Simulation summary

At the r²SCAN+rVV10//rev-vdW-DF2 level, atomic O on Rh(111) pre-covered by 1,1,1,5,5,5-hexafluoropentane-2,4-dionate at 1.3 per nm² (1.57 nm² cell, hfac: hexafluoroacetylacetonate) (remark: the same calculation in rev-vdW-DF2 missed its lab check on clean surfaces; the slab's lower magnetic state isn't used) shows a formation energy ΔE_f with respect to gaseous H₂O and H₂ of 0.23 eV.